Simulation summary

OH-covered SiO2 (101) surface (α-cristobalite model) with 4.9 (Si-O)3Si-OH groups per nm², etch step (*NH)(*O)2SiF + CH3F(g) → (*O)2SiF2···*NH(CH3) (CH3F adding across the Si-N back bond; NH in place of one of the site's O neighbours), surface unit cell of 1.63 nm² by RPBE//r²SCAN+rVV10 (remark: not checked against measurements) -> adsorption energy before reaction (negative if bound) 0.02 eV, reaction energy from the separated reactants to the product 0.41 eV
adsorbate-free GaAs(110), reaction MoO2Cl2 → MoO2Cl* + Cl* (dissociative adsorption), surface cell area 1.35 nm² by rev-vdW-DF2//r²SCAN+rVV10 (remark: not checked against measurements) -> adsorption energy before reaction (negative if bound) -1.21 eV, reaction energy relative to the separated reactants -1.51 eV
Si(001)-(2×1) with all other surface sites capped by H, reaction SiH3CH3(g) → SiH3* + CH3* (dissociative adsorption) at neighbouring atoms of two dimers in one row (bare Si and bare Si), surface cell area 2.36 nm² by HSE06-D3(BJ)//r²SCAN+rVV10 (remark: not checked against measurements) -> adsorption energy before reaction (negative if bound) -0.44 eV, reaction energy relative to the separated reactants -2.67 eV
β-Si3N4(0001) with 6.0 OH and 6.0 NH per nm², etch step (*N)2(*NH)SiF + HF(g) → (*N)2SiF2···*NH2 (HF adding across the Si-N back bond (to *NH), with a neighbouring group of the surface as the proton's relay), 1.50 nm² cell by HSE06-D3(BJ)//r²SCAN+rVV10 (remark: not checked against measurements; the surface is metastable, as it has a lower form) -> reactant adsorption energy (negative if bound) -0.51 eV, reaction energy from separated reactants to product 0.34 eV
Cl-covered Si(001)-2×1, reaction GeH2(g) + Cl* → GeH2Cl* (insertion in a surface bond) at a surface Ge atom next to Ge, 2.36 nm² cell by HSE06-D3(BJ)//r²SCAN+rVV10 (remark: not checked against measurements) -> adsorption energy before reaction (negative if bound) -0.63 eV, reaction energy relative to the separated reactants -2.36 eV
hydrogen-covered (000-1) surface of 4H-SiC, reaction SiH2Cl2(g) + H* → SiH2Cl* + HCl(g) (exchange with a surface group; the two bonds swap partners) at a surface C atom, 0.98 nm² surface cell by HSE06-D3(BJ)//r²SCAN+rVV10 with a ωB97M-V cluster correction (remark: not checked against measurements) -> reactant adsorption energy (negative if bound) -0.38 eV, energy of the separated products relative to the separated reactants 0.33 eV, energy of reaction with all products still adsorbed, relative to the isolated reactants 0.05 eV, ΔE for desorption of the volatile product 0.28 eV
Ge(111), with one H on each top Ge atom, etch step (*Ge)3GeH + HBr(g) → (*Ge)2GeHBr + *GeH (HBr breaking the Ge-Ge back bond), 1.25 nm² cell by r²SCAN+rVV10 (remark: not checked against measurements) -> reactant adsorption energy (negative if bound) -0.15 eV, reaction energy from separated reactants to product 0.20 eV
pristine Mo(110) surface, reaction GaMe3 → GaMe2* + Me* (dissociative adsorption), surface cell area 1.12 nm² by RPBE//r²SCAN+rVV10 (remark: not checked against measurements) -> adsorption energy before reaction (negative if bound) -0.27 eV, reaction energy relative to the separated reactants -1.20 eV